DFT results

Cu3Au4 (No. 139) was studied in LDA, where its density of states within about 0.2 eV of the Fermi level equals 0.298 states/eV per atom.
Within BEEF-vdW, BiSb5Te9 (No. 156) is found to have an elastic constant C33 of 21.39 GPa, an elastic constant C44 of 13.50 GPa and a Poisson's ratio (Hill average) of 0.226.